First-principles data

Calculations on cubic Ir2SnPb3 (#224) (+4.5% shear strain between [001] and [110]) with optB88-vdW yield a theoretical electronic band gap of 0.00 eV.